DFT results

## N_O + H near the interface of amorphous SiO2 on amorphous InGaZnO4, depth in a-SiO2 = 1.3 Å, relative to interface 1
TASK results
remark: one site in one model; shallow levels aren't counted
stable charge across the gap of amorphous InGaZnO4: 0.00 e